rev-vdW-DF2 gives the (001) surface of HfTa2C3 (I4/mmm) (20.2 Å film) a surface energy of 2.12 J/m².

PBE gives the (11-20) surface of CsKBr2 (R-3m) (9.9 Å film) a surface energy of 0.17 J/m².

PBEsol predicts that the (100) surface of CoPdGeSi (P21) (4.7 Å film) has a surface energy of 1.10 J/m².

PBEsol predicts that a TiHfN2(110) slab (P4/mmm, No. 123) (film thickness 6.6 Å) has a surface energy of 1.53 J/m².

LDA predicts that an AlScO3(11-20) slab (R3c, No. 161) (film thickness 5.1 Å) (remark: doubtful: it includes the strain energy of another functional's geometry) has a surface energy of 1.74 J/m².

SevenNet-0 (machine-learned potential) gives the (010) surface of Al4PAs2Sb (Cm) (8.1 Å film) a surface energy of 0.55 J/m².

PW91 predicts that the (010) surface of Al6P2As3Sb (Cm) (18.2 Å film) (remark: doubtful: it includes the strain energy of another functional's geometry) has a surface energy of 0.68 J/m².

PET-MAD-S 1.6 (machine-learned potential) predicts that a Ga2InSb3(100) slab (I-4m2, No. 119) (film thickness 8.8 Å) has a surface energy of 0.51 J/m².

PET-OMat-S (machine-learned potential) gives a Ni2CaGe2(100) slab (I4/mmm, No. 139) (film thickness 4.0 Å) a surface energy of 1.01 J/m².

PBEsol predicts that a CoIrGeSi(100) slab (P21, No. 4) (film thickness 18.8 Å) (remark: doubtful: it includes the strain energy of another functional's geometry) has a surface energy of 1.52 J/m².

r2SCAN predicts that the (101) surface of La2Ni2In (P4/mbm) (5.2 Å film) (remark: doubtful: it includes the strain energy of another functional's geometry) has a surface energy of 0.98 J/m².

WC gives a Nb2AsP(010) slab (Imm2, No. 44) (film thickness 3.4 Å) (remark: doubtful: it includes the strain energy of another functional's geometry) a surface energy of 2.12 J/m².

rigid-ion Morse (force field) gives a ZnMgO2(010) slab (Cm, No. 8) (film thickness 8.3 Å) a surface energy of 1.27 J/m².

RPBE+D3 gives a WZ AlAs(11-20) slab (film thickness 4.0 Å) (remark: doubtful: it includes the strain energy of another functional's geometry) a surface energy of 0.72 J/m².

r2SCAN gives a CsO3Cl(100) slab (Pmn21, No. 31) (film thickness 9.8 Å) (remark: doubtful: it includes the strain energy of another functional's geometry) a surface energy of 0.18 J/m².

PBE predicts that an AlGa4P2As3(100) slab (I-4m2, No. 119) (film thickness 3.9 Å) (remark: doubtful: it includes the strain energy of another functional's geometry) has a surface energy of 0.50 J/m².

PBEsol gives a CoFe3(010) slab (Cmmm, No. 65) (film thickness 6.0 Å) (remark: doubtful: it includes the strain energy of another functional's geometry) a surface energy of 3.32 J/m².

PBEsol predicts that an Al2CuNi(110) slab (P4/mmm, No. 123) (film thickness 4.1 Å) has a surface energy of 1.51 J/m².

SevenNet-0 (machine-learned potential) predicts that the (100) surface of ZrRuNiSi2 (I-4m2) (3.8 Å film) has a surface energy of 1.71 J/m².

PBEsol predicts that a Li4PCl(11-20) slab (R-3m, No. 166) (film thickness 6.3 Å) has a surface energy of 0.45 J/m².

r2SCAN+D3(BJ) predicts that an alpha-CdSO4(100) slab (film thickness 9.8 Å) has a surface energy of 0.62 J/m².

PBE gives the (11-20) surface of Y2OTe2 (P-6m2) (6.0 Å film) a surface energy of 0.44 J/m².

PBEsol predicts that an Y2TeO6(10-11) slab (R-3, No. 148) (film thickness 19.5 Å) has a surface energy of 0.77 J/m².

PBE gives a Ti4C3N(11-20) slab (R-3m, No. 166) (film thickness 4.6 Å) a surface energy of 3.53 J/m².

r2SCAN gives a NbTa2C3(001) slab (Immm, No. 71) (film thickness 18.9 Å) a surface energy of 3.54 J/m².

SevenNet-0+D3(BJ) (machine-learned potential) gives a tetragonal ZrO2(101) slab (film thickness 14.7 Å) a surface energy of 1.29 J/m². Experiment gives ZrO2 (tetragonal, P42/nmc) a mean surface energy of 0.9 J/m² (nanostructure, surface enthalpy, nanocrystalline samples, area from XRD crystallite size, oxide melt solution calorimetry).

PBEsol predicts that a TaWSi4(100) slab (Cmmm, No. 65) (film thickness 4.6 Å) (remark: doubtful: it includes the strain energy of another functional's geometry) has a surface energy of 2.37 J/m².

PBEsol predicts that a γ-TaNO(100) slab (film thickness 6.2 Å) has a surface energy of 0.79 J/m².

PBEsol predicts that the (010) surface of PdNiSi2 (Pmn21) (21.5 Å film) has a surface energy of 1.94 J/m².

LAK predicts that the (010) surface of In2AlPSb2 (Imm2) (11.0 Å film) (remark: doubtful: it includes the strain energy of another functional's geometry) has a surface energy of 0.56 J/m².

EAM (force field) gives the (11-20) surface of CoCu (R-3m) (4.9 Å film) a surface energy of 1.99 J/m².

SevenNet-l3i5+D3(BJ) (machine-learned potential) gives a wurtzite CdS(11-20) slab (film thickness 8.4 Å) a surface energy of 0.50 J/m².